Simulation summary

We ran r2SCAN+rVV10 on KBa$_{7}$Sb$_{3}$Te$_{3}$ (R3) and found that its compression modulus is 29 GPa.
When TiNbNi6 (Pmm2) is calculated with DFT (r2SCAN), the compression modulus is 221 GPa.
We ran DFT (r2SCAN) on Ba$_{3}$BiO$_{5}$ (C2/m) and found that its compression modulus is 77 GPa.
We ran DFT (r2SCAN) on Np$_{4}$Zr$_{5}$C$_{5}$N$_{4}$ (I4/mmm) and found that its compression modulus is 199 GPa.
When BaPd (Cmcm) is calculated with DFT-PBEsol, the compression modulus is 36 GPa.
When Sc$_{4}$Mg$_{3}$Si$_{2}$ (P2/m) is calculated with DFT (r2SCAN), the compression modulus is 60 GPa.
We ran DFT (r2SCAN) on Au2SnWO6 (C2) and found that its compression modulus is 61 GPa.
We ran DFT (r2SCAN) on SrCa$_{2}$Al$_{2}$N$_{4}$ (Cc) and found that its compression modulus is 114 GPa.
We ran DFT (r2SCAN) on Sc$_{3}$Mo$_{8}$N$_{16}$ (R$\bar{3}$m) and found that its compression modulus is 292 GPa.
We ran DFT (r2SCAN) on Sr$_{2}$Bi (I4/mmm) and found that its compression modulus is 27 GPa.
When Mn$_{4}$CoGe$_{3}$ (P$\bar{3}$1m) is calculated with DFT (r2SCAN), the compression modulus is 113 GPa.
When Te7O6F30 (P-1) is calculated with r2SCAN+rVV10, the compression modulus is 19 GPa.